G0W0@ωB97X-D3(BJ)//ωB97X-D3(BJ) predicts that gaseous RhOCl (name: chlorooxorhodium) (remark: not checked against measurements) has a binding energy of occupied level 13 (counted from the highest, with levels of like energy grouped) of 15.0 eV, a binding energy of occupied level 14 (counted from the highest, with levels of like energy grouped) of 15.5 eV, a binding energy of occupied level 15 (counted from the highest, with levels of like energy grouped) of 16.0 eV, a binding energy of occupied level 16 (counted from the highest, with levels of like energy grouped) of 24.5 eV, a binding energy of occupied level 17 (counted from the highest, with levels of like energy grouped) of 28.8 eV and a binding energy of occupied level 18 (counted from the highest, with levels of like energy grouped) of 30.4 eV. DD-RSH-CAM gives the Pd_Zr defect in ordered Hf₀.₅Zr₀.₅O₂ (space group P2₁) (an ordered alloy) (remark: this charge state isn't settled) a distance from the Pd atom to its nearest neighbour, O (charge -4) of 2.06 Å and a displacement of the Pd atom from the lattice site (charge -4) of 1.17 Å. rev-vdW-DF2 gives Ni(CO)₄_ad → Ni(CO)₃_ad + CO_ad on Ni-precovered NiSi₂(111) (Si-term., 15.6 Ni_ad/nm²) (1.15 nm² cell) (remark: this method missed its lab check on clean surfaces' barriers; the saddle is mainly another motion than the bond's breaking; it binds differently on the clean surface) an energy of the transition state less that on the clean surface, both relative to the gas of -1.10 eV. rev-vdW-DF2 gives the splitting of surface-bound SiH₂I₂ into adsorbed SiHI₂ and one hydrogen adatom on the silicon-terminated (101̄2) face of NbSi₂ precovered with 9.1 chlorine atoms per square nanometer (1.53 nm² cell) (remark: this method missed its lab check on clean surfaces' barriers; the surface itself rearranges; the layer rearranges into a lower form than its reference; it may split as it lands; the layer has a lower arrangement that the search missed; counts from the reactant's rearranged layer; the top may be too high, as its layer is in a higher form than the reactant's; the search may have missed a lower arrangement of the layer; may include a further rebuilding of the surface) an activation barrier from the adsorbed reactant of 1.86 eV. optB88-vdW on rev-vdW-DF2 geometries predicts that an ordered monolayer of the carboxylic acid C12H24O2 (R-COOH → RCOO* + ½ H2, R = undecyl) on bare Au(111) surface (4.58 molecules per nm², 1 per cell) (remark: not checked against measurements; without the herringbone reconstruction) has a reaction energy per molecule (from the uncoated surface and the gas, negative if favourable) of -1.04 eV. r²SCAN on r²SCAN+rVV10 geometries gives a C atom (in C10H16, which has no bond to the surface; bonded to H and 3 C) of reacted Sr(C5Me5)2 (split into C10H15Sr (on O) and C10H16 (with H from the slab, with no bond to the surface)) on α-cristobalite SiO₂ (101) with silanol number α_OH = 4.9 nm⁻² (single silanols) (coverage 0.61 per nm²) (remark: other products may be lower) a Bader charge of C (ground state) of 0.05 e, a Bader charge of C (with the core hole, counting its charge) of -1.09 e and an adsorbate's gain of Bader electrons with the core hole (which overstates the charge transfer) of 0.06. r²SCAN-D4/SMD//B3LYP-D4 gives the aqueous cleavage of the Si-H bond of Si(CH3)3-H (a cluster model of hydrogen-rich SiC or SiCO) by F⁻ (3 further explicit waters, etchant at 1 mol/L, associative path) (remark: this method missed its lab check; the change with temperature is unreliable) a log10 of the Eyring rate per bond in s⁻¹ (80 °C, 1 mol/L of etchant) of -3.7. HSE06 on r²SCAN geometries predicts that an O atom (bonded to 1 In, 2 Ga and 1 Zn; 3.78 Å from the defect) at interstitial H (charge -1; as a hydroxyl; nearest metals Zn at 2.5 Å, Zn at 2.6 Å, Zn at 2.6 Å, Ga at 2.7 Å and In at 2.7 Å) in amorphous InGaZnO_x (In/Ga/Zn molar ratio 2/1/3) (remark: such values missed their lab check; a learned potential made the glass; it may ionize in a larger cell; metals trap two of the electrons, and in HSE06 such forms are almost never as stable as charge +1; the sign means little, as η is near 1) has a quadrupole coupling C_Q of ¹⁷O of 1.60 MHz. r2SCAN predicts that a pair of substitutional silicon (replacing ruthenium) and interstitial carbon atoms in Ru (space group P6₃/mmc) (96-site supercell, 4.50 Å apart, sharing 1 host neighbour, C beside 6 Ru) (remark: not checked against measurements; the interaction reaches far, so further shells and periodic images may matter) has a binding energy (positive if they attract) of 0.133 eV. CCSD(T)//ωB97X-D3(BJ) predicts that the gas-phase dissociative electron attachment e⁻ + AlCl3(py) → AlCl2(py)⁻ (as loosely held pieces) + Cl (py: pyridine) (remark: not checked against measurements; a ground state's spin is unsure) has a thermochemical threshold energy at 0 K of 3.98 eV. HSE06 on r²SCAN geometries gives an extra Ni atom in organosilicate glass (SiCOH) with one methyl group to each Si (charge +1, Fermi level at mid-gap, mean over cells' lowest sites) (remark: not checked against measurements; the glass is a bond-switching model) a solution energy (against a free Ni atom) of -1.73 eV. r²SCAN+rVV10//rev-vdW-DF2 gives H transfer to the surface (Si₃H₈* → SiH₃SiH₂SiH₂* + H*) on the Si-terminated (112) slab of tetragonal MoSi₂ with a preadsorbed Br layer of 6.5 atoms nm⁻² (1.24 nm² cell) (remark: not checked against measurements; the surface itself rearranges; the layer rearranges into a higher form than its reference, and a lower one may exist; the layer has a lower arrangement that the search missed) a reaction energy (each species adsorbed separately) of -0.13 eV. r²SCAN+rVV10 predicts that an F atom (in BF2; bonded to B; one of 2 alike) of reacted BF3 (split into BF2 (on Ge) and F (on Si)) on bare Si0.5Ge0.5(100), with buckled dimers (p(2×2)) (coverage 0.82 per nm²) (remark: one random arrangement of the alloy; other products may be lower) has a bond length F-B of 1.32 Å and a height above the adsorbate-free surface's top heavy atom of 2.2 Å. HSE06 gives the Nᵢ defect in ordered Mg₀.₇₅Cd₀.₂₅Te (space group P4̄3m) (an ordered alloy) a distance from the N atom to its nearest neighbour, Te (charge +2) of 1.93 Å, a distance from the N atom to its nearest neighbour, Te (charge +1) of 1.93 Å, a distance from the N atom to its nearest neighbour, Te (charge 0) of 2.01 Å and a distance from the N atom to its nearest neighbour, Mg (charge -1) of 2.02 Å. HSE06 predicts that Al_Si–Al_Si in sinoite (Si₂N₂O) (charge -1, spin 1/2, about C1 symmetry, nucleus: N with 1 Si at 1.73 Å and 2 Al at 1.87 to 1.88 Å, with the most spin) has an isotropic ¹⁴N hyperfine coupling a of 22.8 MHz, an axial ¹⁴N hyperfine coupling b (A∥ = a + 2b) of 38.4 MHz, a quadrupole coupling eQVzz/h of ¹⁴N of 5.60 MHz, a field-gradient asymmetry η of 0.31, a net spin on the atom (in its Voronoi cell) of 0.840 electrons and a net s spin on the atom (in its PAW sphere) of 0.019 electrons. HSE06 on r²SCAN geometries predicts that an In atom (bonded to 5 O and 1 H; to 6 O without the defect; 1.94 Å from the defect) at interstitial H (charge -1; as H on metal; nearest metals In at 1.9 Å, In at 1.9 Å, In at 2.4 Å, In at 3.1 Å and In at 3.2 Å) in non-crystalline In-Ga oxide of metal composition In:Ga = 3:1 (remark: such values missed their lab check, which had only other elements; a learned potential made the glass; usually not the lowest form at this charge) has a quadrupole coupling C_Q of ¹¹⁵In of 169 MHz. ωB97M-V//r²SCAN+rVV10 gives W(CO)6 adsorbed on fluorinated β-Ga2O3(010), with 2.9 terminal F and 8.7 bridging F per nm² (coverage 0.73 per nm², intact) (remark: not checked against measurements; the surface is metastable, as it has a lower form) an adsorption energy (negative if bound) of -1.10 eV. TASK on r²SCAN geometries predicts that Cd-doped 3C-SiC (F-43m) with 3.12% of the Si sites substituted (1.5×10²¹ cm⁻³) (periodic array of neutral dopants, at the undoped r2SCAN lattice, no spin-orbit coupling) (remark: not checked against measurements; one dopant per cell can't show mixed charge states) has a number of free carriers per dopant in the host's bands of 0.00. r2SCAN predicts that Hf₀.₂₅Zr₀.₇₅O₂ (polar orthorhombic Pca2₁) doped with Ba on 3.12% of the cation sublattice and charge-balanced by vacancies on 1.56% of O sites (stress-free, one quasi-random Zr24Hf7BaO63 cell) (remark: not checked against measurements) has a Hill bulk modulus of 193 GPa and a Hill shear modulus of 101 GPa. transition-state theory on RPBE with r²SCAN+rVV10's prefactor predicts that an isolated Co adatom on Ta(110) whose top layer contains Sb at a fraction of 1/4 (remark: not checked against measurements; the adatom is metastable, as it's lower once it enters or rearranges the surface; the adatom is partly embedded, or the surface buckles under it; functionals disagree on its spin; the added element's arrangement is assumed; the prefactor is assumed, and may be tenfold off) has a rate per path of exchange with a surface atom (25 °C) of 1.7e+09 s⁻¹, a rate per path of exchange with a surface atom (100 °C) of 8.5e+09 s⁻¹, a rate per path of exchange with a surface atom (250 °C) of 5.2e+10 s⁻¹ and a rate per path of exchange with a surface atom (400 °C) of 1.4e+11 s⁻¹. r²SCAN+rVV10 gives a free-standing (110) film of 12 cation layers cut from rock salt (Fm-3m) GaN (bare) (remark: not checked against measurements; the film's outer layers changed phase; it may have no barrier to the lower form; only metastable) an excess energy per surface area (mean of both faces, relative to the crystal) of 1.867 J/m². binary-encounter-Bethe (BEB) theory on G0W0 levels//ωB97X-D3(BJ) gives gaseous TaO(OH)(OtBu)2 (name: bis(tert-butoxo)(hydroxo)oxotantalum) (remark: not checked against measurements) an electron-impact ionization rate coefficient (Maxwellian electrons, kT = 2 eV) of 5.2e-16 m³/s, an electron-impact ionization rate coefficient (Maxwellian electrons, kT = 3 eV) of 5.2e-15 m³/s, an electron-impact ionization rate coefficient (Maxwellian electrons, kT = 5 eV) of 3.9e-14 m³/s and an electron-impact ionization rate coefficient (Maxwellian electrons, kT = 10 eV) of 2.2e-13 m³/s. r2SCAN gives vacancy-assisted diffusion of substitutional fluorine on oxygen sites in rhombohedral perovskite LaAlO₃ (path: the lowest for long-range travel, charge +1) (remark: rough, as the host's stress is far from linear; a rival form or path lies close; the pair may not be bound; an unconfirmed saddle; not checked against measurements) a migration volume (positive if pressure raises the barrier) of 6.8 Å³, a slope of the migration barrier with tensile biaxial strain in the (001) plane of -37 meV/%, a slope of the migration barrier with tensile strain under uniaxial stress along [100] (minimum over orientations) of -50 meV/% and a slope of the migration barrier with tensile strain under uniaxial stress along [100] (maximum over orientations) of 24 meV/%. LAK on r²SCAN geometries gives an O atom (neighbours Zn at 1.93 Å (which has 4 O), Zn at 1.98 Å (4 O), Zn at 1.99 Å (3 O), Zn at 2.23 Å (4 O); 3.94 Å from the defect) at an O vacancy (charge +2; the missing O was bonded to 4 Zn; nearest metals Zn at 2.0 Å, Zn at 2.2 Å, Zn at 2.6 Å, Zn at 2.9 Å and Zn at 3.3 Å) in non-crystalline Ga-Zn oxide of metal composition Ga:Zn = 1:5 (remark: such values missed their lab check; a learned potential made the glass) a quadrupole coupling C_Q of ¹⁷O of -2.06 MHz and a field-gradient asymmetry η of 0.59. HSE06 on r²SCAN geometries predicts that an O atom (neighbours Zn at 2.05 Å (which has 4 O), In at 2.08 Å (5 O), In at 2.12 Å (5 O), In at 2.23 Å (5 O); 4.55 Å from the defect) at an O vacancy holding one H (charge 0; as H on metal; the missing O was bonded to 1 In, 2 Ga and 1 Zn; nearest metals Ga at 1.8 Å, Zn at 2.1 Å, In at 2.3 Å, Ga at 2.4 Å and In at 3.3 Å) in amorphous InGaZnO₄ (remark: a learned potential made the glass; it may ionize in a larger cell; this form is never the stable one in HSE06) has a net s spin on the atom (in its PAW sphere) of 0.012 electrons and a net p spin on the atom (in its PAW sphere) of 0.052 electrons. HISS gives interstitial O atom in the vicinity of the a-ZrO₂/a-Al₂O₃ interface (4.4 Å into the amorphous ZrO2 from interface 2, bonded to 2 O + 1 Zr at charge +2, bonded to 3 Zr at charge -2, Fermi level at the VBM of amorphous ZrO2, against O2 molecules) (remark: one site in one model; not checked against measurements) a formation energy (charge +2) of -1.85 eV, a formation energy (charge +1) of -1.08 eV, a formation energy (charge 0) of 0.78 eV and a formation energy (charge -1) of 3.27 eV. rev-vdW-DF2 predicts that an ordered monolayer of the phosphonic acid C10H6F17O3P (R-PO(OH)2 → RPO3* + H2, R = 1H,1H,2H,2H-perfluorodecyl) on bare Rh(111) surface (3.22 molecules per nm², 2 per cell) (remark: not checked against measurements) has a reaction energy per molecule (from the uncoated surface and the gas, negative if favourable) of -1.51 eV, a reaction energy per area (from the uncoated surface and the gas, negative if favourable) of -4.8 eV/nm² and a work function of the uncoated surface of 5.45 eV. PBEsol on rescaled r²SCAN geometries gives an extra O atom in amorphous W50Si20N30 (in one cell, at the most stable site, with nearby atoms W 1.94, W 1.96, W 2.01 Å away, without zero-point energy) (remark: not checked against measurements; a learned potential made the glass) a solution energy at the most stable site (per atom, from triplet O2 gas) of -3.01 eV. r2SCAN predicts that the Ag_Ga defect in ordered Ga₀.₂₅Al₀.₇₅P (space group P4̄3m) (an ordered alloy) (remark: the spin is unsure) has a unpaired electrons (charge -1) of 1 and a unpaired electrons (charge -2) of 0.0. optB86b-vdW gives monolayer SnS2 on a polar monolayer of CuInP2Se6 (√3×√3 on 1×1 cells, rotated by 30°, the polar layer strained to fit, the polar layer's dipole away from SnS2, which lies on its side without the Cu) (remark: not checked against measurements; sensitive to the choice of valence shells) an interlayer binding energy of 20.96 meV/Å² and an interlayer spacing between the facing atomic planes of 3.040 Å. LAK on r²SCAN geometries gives a Zn atom (bonded to 4 O; 2.19 Å from the defect) at an O vacancy holding one H (charge +1; as H on metal; the missing O was bonded to 4 Zn; nearest metals Zn at 1.9 Å, Zn at 1.9 Å, Zn at 1.9 Å, Zn at 2.2 Å and Ga at 3.4 Å) in amorphous InGaZnO_x (In/Ga/Zn molar ratio 5/1/6) (remark: such values missed their lab check; a learned potential made the glass) a quadrupole coupling C_Q of ⁶⁷Zn of 35.0 MHz. HSE06 on r²SCAN geometries predicts that a Ga atom (bonded to 4 O; 2.94 Å from the defect) at interstitial H (charge -1; as a hydroxyl; nearest metals Zn at 2.3 Å, Ga at 2.4 Å, Zn at 2.9 Å, Ga at 2.9 Å and Ga at 3.1 Å) in amorphous Ga-Zn oxide (Ga:Zn = 2:1) (remark: such values missed their lab check; a learned potential made the glass; metals trap two of the electrons; includes a lasting rearrangement of the glass) has a quadrupole coupling C_Q of ⁷¹Ga of 14.2 MHz.